## adsorbed SiCl$_{2}$I$_{2}$ on the silicon-terminated (210) surface of HfSi (indexed with b < c < a)
r²SCAN+rVV10//rev-vdW-DF2 results
remark: the same calculation in rev-vdW-DF2 missed its lab check; a pose with a barely broken bond is lower; some starts fell apart, so it may be short-lived
ΔE$_{ads}$ (negative for stable adsorption): -2.21 eV
formation energy relative to HCl(g), SiH$_{4}$(g), HI(g) and H$_{2}$(g): -5.20 eV

## m-ZrO$_{2}$, Be replacing Zr (Be$_\text{Zr}$), μ$_{tot}$(q = -1) = 1 μB, μ$_{tot}$(q = -2) = 0 μB
DD-r²SCAN results
remark: it has rearranged away from the named sites; one charge is never the lowest (negative U); such values missed their lab check
vertical PL energy, conduction band electron captured by the defect at q = -1: 3.15 eV

## Pt (Fm$\bar{3}$m, No. 225), substitutional P solute on the Pt site at a coherent (111) twin boundary
DFT-r2SCAN results
remark: this method missed its lab check; a lower structure may be missing
Δγ per 1% of sites (dilute random solution estimate): -14.8 mJ/m²

## In$_{2}$O$_{3}$ (amorphous), O atom (neighbours In at 2.07 Å (which has 5 O), In at 2.15 Å (5 O), In at 2.21 Å (6 O), In at 2.30 Å (6 O)), non-defective cell, melt-quench realization 5
HSE06 ΔSCF on r²SCAN geometries results
remark: not checked against measurements; a learned potential made the glass
O 1s core-level binding energy shift relative to the O average in the defect-free film: 0.26 eV

## Rh(100) surface reaction Cp + O → cyclo[CCHCHCHCH] + OH (all species adsorbed)
rev-vdW-DF2 results
remark: this method missed its lab check
E$_{a}$ relative to separately adsorbed reactants: 1.25 eV

## Cu (Fm$\bar{3}$m, No. 225), pair of substitutional Ni and F atoms on the Cu sublattice, 108 sites, pair separation 3.00 Å, site-to-site distance 2.53 Å, zero shared host neighbours
DFT-r2SCAN results
minimum F-Cu distance: 2.18 angstrom
offset Δr(F) from the lattice site: 0.46 angstrom

## the reaction Al(CH3)3Br* → Al(CH3)3* + Br* on Al-terminated D023-ZrAl3(110)
harmonic transition-state theory on rev-vdW-DF2 results
remark: this method missed its lab check on barriers; only an estimate, as no saddle converged
log10(k$_{1}$/s⁻¹), forward step, T = 200 °C: 11.1
log10(k$_{1}$/s⁻¹), forward step, T = 300 °C: 11.2
log10(k$_{1}$/s⁻¹), forward step, T = 400 °C: 11.4
lg(k$_{rev}$/s⁻¹) at 300 °C, site-normalised, unit coverages: 7.0

## In diffusion along the Σ5 (210)[001] symmetric tilt grain boundary in fcc Ir
DFT-PBEsol results
remark: the same calculation in r2SCAN missed its lab check
E(substitutional In) − E(most stable In state there): 0.00 eV
relative stability of the In_Ir–V_Ir pair (energy above the most stable In state there): 0.43 eV
energy of the In interstitial/interstitialcy relative to the lowest-energy In configuration there: 1.92 eV

## HfZrO4 (Pc), Zn on Hf's site, net spin 0 μB at charge 0 and 1 μB at charge -1
DFT-HSE06 results
remark: one charge is never the lowest (negative U)
acceptor ionization energy (0/-): 1.79 eV
acceptor level (0/-) below E$_{c}$: 3.83 eV

## InCl$_{3}$ + Si$_{2}$Cl$_{6}$ → In(SiCl$_{3}$)Cl$_{2}$ + SiCl$_{4}$ (silylation, gas phase)
ωB97X-D3(BJ) results
ΔS‡(298 K, 1 bar) relative to separated reactants on the singlet surface: -183.5 J/(mol K)
ZPVE term in the enthalpy barrier for the singlet channel with respect to infinitely separated reactants: 1.4 kJ mol⁻¹

## amorphous indium-gallium oxide (1:5 In:Ga), Ga atom (bonded to 5 O; 3.59 Å from the defect) at an O vacancy (charge 0; the missing O was bonded to 3 Ga; nearest metals Ga at 1.4 Å, Ga at 1.7 Å, Ga at 2.1 Å, Ga at 3.1 Å and Ga at 3.6 Å)
DFT-r2SCAN results
remark: such values missed their lab check; a learned potential made the glass
C_Q(⁷¹Ga): 22.4 MHz
η$_{Q}$: 0.07

## gaseous SnF(OH)2, name: fluorodihydroxotin
binary-encounter-Bethe (BEB) theory on G0W0 levels//ωB97X-D3(BJ) results
remark: not checked against measurements
ionization rate constant K$_{iz}$ for Maxwellian electrons at T$_{e}$ = 2 eV: 1.2e-16 m³/s
ionization rate constant K$_{iz}$ for Maxwellian electrons at T$_{e}$ = 3 eV: 1.2e-15 m³/s
ionization rate constant K$_{iz}$ for Maxwellian electrons at T$_{e}$ = 5 eV: 9e-15 m³/s
ionization rate constant K$_{iz}$ for Maxwellian electrons at T$_{e}$ = 10 eV: 5.2e-14 m³/s

## free film of brookite (Pbca) TiO2, Δμ$_{w}$ = -1.0 eV relative to an isolated H2O molecule at 0 K, surface and bulk energies only
r²SCAN+rVV10 results
remark: this method missed its lab check; probably wrong, as the bulk phases come out in the wrong order
thickness above which it is more stable than the rutile (P42/mnm) phase (at that phase's density): 3.1 nm

## pre-reaction complex for the gas-phase abstraction reaction MoCl$_{4}$ + SiCl$_{3}$ → MoCl$_{3}$ + SiCl$_{4}$, quartet state
r²SCAN-D4//ωB97X-D3(BJ) results
remark: not checked against measurements
ΔH(298 K) relative to separated reactants: -39.5 kJ mol⁻¹

## the aqueous cleavage of the Si-Si bond of SiH(SiH3)2-SiH3 (a cluster model of silicon) by F⁻, 6 further explicit waters, etchant at 1 mol/L, direct path with no adduct
ωB97M-V/C-PCM//B3LYP-D4 results
remark: this method missed its lab check
G(reactant complex) − G(separated reactants) at 25 °C: 31.1 kJ mol⁻¹
Gibbs free energy of the intermediate (bond cleaved, new group on the central atom) relative to the separated reactants at 25 °C: 98.2 kJ mol⁻¹
Gibbs free energy change from the free reactants to the second transition state (formation of the Si–O bond and 2 hydrogen transfers) at 25 °C: 110.6 kJ mol⁻¹
product-complex free energy at 25 °C, referenced to the free reactants: -23.8 kJ mol⁻¹

## Si vacancy with added H near the interface of pseudomorphic Si0.5Ge0.5 on Si(001), Si side of interface 1, d = 3.4 Å
HISS results
remark: one site in one model; the same calculation in HSE06 missed its lab check
ε(0/-1) − E$_{VBM}$, Si$_{0.5}$Ge$_{0.5}$: 0.59 eV

## Ru (Fm-3m), under a constant hydrostatic pressure of 8 GPa, in tension along [111], other stresses relaxed, stress and strain counted from the hydrostatic state
RPBE results
remark: not checked against measurements; in r2SCAN an instability sets in before the peak
ideal strength in tension (first peak of the true stress vs. strain curve): 52.9 GPa
nominal tensile strain at the stress maximum: 20 %

## Nb_Zn-doped MgZnO$_{2}$ (Pmc21) at 12.5% site fraction, 2.6×10²¹ Nb/cm³, chemically ordered alloy, neutral supercell dopants, host r2SCAN lattice constants, m site symmetry, SOC neglected
TASK on r²SCAN geometries results
remark: not checked against measurements; the host is distorted throughout the cell; another form is close in energy, and other methods may prefer it
average energy of the third-lowest majority-spin Nb-d-derived state in the conduction band, referenced to the valence band maximum: 8.07 eV
bottom of the third-lowest majority-spin Nb d level in the conduction band (above the valence band edge): 7.34 eV
top of the third-lowest majority-spin Nb d level in the conduction band (above the valence band edge): 9.13 eV
filling of the third-lowest majority-spin Nb d level in the conduction band: 0.0 %
share on Nb of the third-lowest majority-spin Nb d level in the conduction band: 34 %

## am-HfO$_{2}$ with a surface OH concentration of 6.7 per nm², Si atom (bonded to F and 3 C) of intact adsorbed SiMe3F, areal coverage of 0.84 per square nanometer
r²SCAN ΔSCF on r²SCAN+rVV10 geometries results
remark: its lab check passed, but had no case like this; one small patch, and a learned potential made the glass
E$_{B}$(Si 2p3/2) (adsorbate-free surface E$_{vac}$ = 0, calibrated to one experimental line): 106.60 eV

## short-circuited Mo(110)/Pca2_1-HfO$_{2}$(001)/Mo(110) heterostructure, 8 cation planes thick, bcc Mo strained to fit the film, abrupt single-domain model, polarization counted from cubic fluorite, with 1/2 O removed for each outermost cation at its top interface, polarized toward the top interface
PBEsol with a finer k-mesh on r²SCAN+rVV10 geometries results
remark: the same calculation in HSE06 missed its lab check
electron barrier Φ$_{e}$ at the interface with negative bound polarization charge: 1.51 eV
electron barrier Φ$_{e}$ at the interface with positive bound polarization charge: 0.85 eV
hole barrier height for polarization directed away from the interface: 2.84 eV
hole Schottky barrier height with polarization pointing toward the interface: 3.50 eV

## bare GaAs(111)B-(2×2), reaction Sb2(g) → Sb2* (adsorption of a growth species), lateral cell area of 1.66 nm²
r²SCAN+rVV10 results
remark: not checked against measurements; a bond of the slab itself opens
adsorption energy E$_{ads}$ (negative if bound): -1.64 eV

## MoSi$_{2}$ (I4/mmm, No. 139), B diffusing interstitially, fastest direction: [001], at 1 bar B$_{2}$H$_{6}$ and 1 bar H$_{2}$, dilute limit, compound formation neglected
RPBE + harmonic transition-state theory on rescaled r²SCAN geometries and vibrations results
remark: not checked against measurements
log₁₀ of the permeability Φ (atoms m⁻¹ s⁻¹) at 100 °C: -26.6
log₁₀ of the permeability Φ (atoms m⁻¹ s⁻¹) at 400 °C: -2.4
log₁₀ of the permeability Φ (atoms m⁻¹ s⁻¹) at 800 °C: 9.0

## O-site N near the a-Al$_{2}$O$_{3}$/a-InGaZnO$_{4}$ interface, mixed Al/In coordination (2 Al, 2 In), 0.4 Å inside a-Al$_{2}$O$_{3}$ from interface 2
DFT-r2SCAN results
remark: one site in one model; the glass itself may hold the carrier; includes a wider rearrangement of the stack; the same calculation in HSE06 missed its lab check
(+2/-1) charge transition level above the VBM of amorphous InGaZnO$_{4}$: 1.02 eV

## underdense amorphous InGaZnO$_{4}$ of density 5.53 g/cm³, O atom (bonded to 1 Ga and 2 Zn; 3.72 Å from the defect) at an O vacancy with one H 3.2 Å away (charge -1; as H on metal; the missing O was bonded to 3 In and 1 Ga; the metals nearest to the vacant site are Zn at 1.4 Å, In at 1.8 Å, In at 2.3 Å, Ga at 3.0 Å and Ga at 3.5 Å)
HSE06 on r²SCAN geometries results
remark: such values missed their lab check; a learned potential made the glass; metals trap two of the electrons, and in HSE06 such forms are almost never as stable as charge +1; includes a lasting rearrangement of the glass
C_Q(¹⁷O): 5.48 MHz